Simulation summary

crystal	symmetry	system	method	remark	result
wurtzite GaN	P63mc	nitrogen-site vacancy (V_N), net spin 0 μB at charge +1 and 1 μB at charge 0	DD-r2SCAN	such barriers missed their lab check, and real ones can be far lower	classical capture barrier from the configuration-coordinate curves (hole capture at charge 0) 2.26 eV
beta-Ga2O3	C2/m	interstitial C, net spin 1 μB at charge -1 and 0 μB at charge -2	r2SCAN	such barriers missed their lab check, and real ones can be far lower	classical capture barrier from the configuration-coordinate curves (electron capture at charge -1) 0.25 eV; Marcus capture barrier (electron capture at charge -1) 0.24 eV
β-Si3N4	P63/m	silicon–vacancy complex (Si_N–V_N), on the N site with 3 Si neighbours at a mean 1.74 Å and the N site with 3 Si neighbours at a mean 1.74 Å, net spin 0 μB at charge -2 and 1 μB at charge -3	DD-r2SCAN	such barriers missed their lab check, and real ones can be far lower	classical capture barrier from the configuration-coordinate curves (electron capture at charge -2) 0.00 eV; Marcus capture barrier (electron capture at charge -2) 0.00 eV
4H-SiC	P63mc	interstitial Si, net spin 0 μB at charge +4 and 1 μB at charge +3, in a metastable form at charge +4	DD-r2SCAN	one charge is never the lowest (negative U); an unsure charge correction; such barriers missed their lab check, and real ones can be far lower	classical capture barrier from the configuration-coordinate curves (hole capture at charge +3) 0.05 eV; Marcus capture barrier (hole capture at charge +3) 0.05 eV
quartz (SiO2)	P3221	zinc at the silicon position (Zn_Si), net spin 1 μB at charge -1 and 0 μB at charge -2	HISS	the carrier changes its orbital on the way; from an extrapolated curve; such barriers missed their lab check, and real ones can be far lower	classical capture barrier from the configuration-coordinate curves (hole capture at charge -2) 1.26 eV
IGZO (InGaZnO4)	P2/m	technetium substituting for gallium, with its cations ordered, net spin 1 μB at charge +3 and 2 μB at charge +2	HSE06	such barriers missed their lab check, and real ones can be far lower	classical capture barrier from the configuration-coordinate curves (electron capture at charge +3) 0.67 eV; Marcus capture barrier (electron capture at charge +3) 0.79 eV; classical capture barrier from the configuration-coordinate curves (hole capture at charge +2) 0.08 eV; Marcus capture barrier (hole capture at charge +2) 0.09 eV
diamond cubic Si	Fd-3m	interstitial Ta, net spin 3 μB at charge +2 and 2 μB at charge +1	HSE06	the spin is unsure; from an extrapolated curve; such barriers missed their lab check, and real ones can be far lower	classical capture barrier from the configuration-coordinate curves (electron capture at charge +2) 1.55 eV
monoclinic HfO2	P21/c	interstitial molybdenum (Mo_i), net spin 1 μB at charge +3 and 2 μB at charge +2, in a metastable form at charge +2	HISS	a lower electronic state was found; such barriers missed their lab check, and real ones can be far lower	classical capture barrier from the configuration-coordinate curves (electron capture at charge +3) 0.91 eV; Marcus capture barrier (electron capture at charge +3) 0.32 eV